Calculated properties

Formula & Case & Method & Remark & Vertical charge transition level (charge +2 to +1) above the valence-band maximum of 4H-SiC [eV] & Structural relaxation energy after vertical charging, q = +2 to q = +1 [eV] & Vertical charge transition level (charge +1 to +2) above the valence-band maximum of 4H-SiC [eV] & Structural relaxation energy after vertical charging, q = +1 to q = +2 [eV] & Configuration-coordinate difference ΔQ between the +2 and +1 charge states [amu^½ Å] \\
\hline
interstitial O near the interface of SiO2 on the polar faces of 4H-SiC & 0.7 Å into the amorphous SiO2 from interface 1, the Si face, (0001), of 4H-SiC against SiO2, bonded to 1 C + 1 Si at charge +2, bonded to 1 Si at charge -2 & HSE06 & one site in one model; a metastable level; this method missed its lab check & 1.55 & 0.89 & -0.15 & 0.82 & 1.8 \\